When the (100) surface of Sc2GeSe [I41/amd] is calculated with r2SCAN+rVV10, the workfunction is 4.1 eV. We ran r2SCAN on the (021) facet of La2Rh3Al5 [Ibam] and found that its workfunction is 3.6 eV. We ran r2SCAN+rVV10 on the (001) facet of ScRe2O6 [P21/c] and found that its workfunction is 4.4 eV. We ran r2SCAN on the (116) facet of ThCr2Si2-type CeNi2As2 and found that its workfunction is 3.6 eV. When the (100) surface of Ta2Be3 [Cmcm] is calculated with r2SCAN, the workfunction is 4.2 eV. When the (013) facet of MoMn2B4 [Immm] is calculated with r2SCAN, the workfunction is 4.0 eV. We ran r2SCAN on the (104) facet of Fe5Pt3 [P4/mmm] and found that its workfunction is 4.8 eV. When the (101) facet of Hf3Te4 [C2/m] is calculated with r2SCAN, the workfunction is 3.9 eV. We ran r2SCAN+rVV10 on the (131) surface of Y6GaS5 [C2/m] and found that its workfunction is 2.7 eV. When the (103) facet of Y2BeC2 [I4/mmm] is calculated with r2SCAN+rVV10, the workfunction is 3.7 eV. When the (211) surface of HfGe [Pnma] is calculated with PBEsol, the workfunction is 4.0 eV. We ran r2SCAN on the (201) facet of tau-MnAl [P4/mmm] and found that its workfunction is 4.3 eV.